Formula, System, Functional, Remark, Quadrupole coupling C_Q of ⁶⁷Zn [MHz], Field-gradient asymmetry η
InGaZnO4 (amorphous), "Zn atom (with a share of the trapped electrons; neighbours O at 2.02, 2.05 and 2.09 Å; nearest metal Ga at 2.38 Å; 1.51 Å from the defect) at an O vacancy (charge 0; the missing O was bonded to 1 In, 1 Ga and 2 Zn; nearest metals Zn at 1.5 Å, Ga at 2.0 Å, Zn at 2.3 Å, In at 2.9 Å and Ga at 3.3 Å)", HSE06 on r2SCAN geometries, "such values missed their lab check; a learned potential made the glass; the sign means little, as η is near 1", 20.8, 0.91